Simulation summary

Q: What does DFT-PBEsol give for the (010) surface of Ga4P2AsSb [Cm] (4.0 Å film)?
A: The surface energy σ is 0.55 J m-2.

Q: What does SevenNet-0 (machine-learned potential) give for the (10-10) NiPd surface [P-3m1] (film thickness 7.0 Å)?
A: The surface energy σ is 1.23 J m-2.

Q: What does DFT-PBEsol give for the (001) GeNiPd surface [P4/nmm] (film thickness 6.2 Å)?
A: The surface energy σ is 1.27 J m-2.

Task: estimate the DFT (LDA) result for the (0001) beta-trisilicon tetranitride surface (film thickness 4.3 Å).
Answer: surface energy σ 3.27 J m-2
Experimentally, Si3N4 (phase not stated) has a mean surface energy of 1.8 J/m² (powder, clean, not oxidised).

Task: estimate the SevenNet-0 (machine-learned potential) result for the (100) surface of LaNi2Si2 [I4/mmm] (4.1 Å film).
Answer: surface energy σ 1.10 J m-2

Task: estimate the PET-OMat-S (machine-learned potential) result for the (010) surface of CrFeTe2 [Imm2] (11.4 Å film).
Answer: surface energy σ 0.67 J m-2

Task: estimate the PET-OMat-S (machine-learned potential) result for the (100) CoRu3 surface [Imm2] (film thickness 8.0 Å).
Answer: surface energy σ 2.93 J m-2

Task: estimate the DFT-PBE result for the (010) CGeSi2 surface [Cm] (film thickness 5.2 Å).
Answer: surface energy σ 1.11 J m-2